Hf₂SSeTe₂ [P3m1], phosphorus replacing sulfur, 1 in 4 / PBE+D3(BJ) / lattice constant a: 3.756 Å / lattice constant c: 12.80 Å / mean distance from the doped site to its 3 nearest neighbours: 2.553 Å / change in volume per atom: 0.612 %